DFT results

Mn2Rh [I4/mmm]
functional: r2SCAN
net magnetization: 0.00 μB/atom

AgAuTe4 [P2/c]
functional: r²SCAN+rVV10
net magnetization: 0.00 μB/atom

Ni$_{27}$CaSi$_{26}$ [Pm-3m]
functional: r2SCAN
net magnetization: 0.00 μB/atom

Rh$_5$FeSc$_2$B$_2$ [P4/mbm]
functional: r2SCAN
net magnetization: 0.47 μB/atom
experimental value: saturation moment per atom = 0.33 μB (ordered Ti3Co5B2 type, maximum measured value)

ZnRe$_4$Ti$_5$ [R-3m]
functional: r2SCAN
net magnetization: 0.00 μB/atom

EuCu2Al3 [P6/mmm]
functional: r2SCAN
net magnetization: 0.00 μB/atom

(NH$_4$)$_2$C$_4$O$_6$N$_8$·2H$_2$O [P-1]
functional: r²SCAN+rVV10
net magnetization: 0.00 μB/atom

Cs$_2$GeO$_2$Se [P2$_1$/c]
functional: r²SCAN+rVV10
net magnetization: 0.00 μB/atom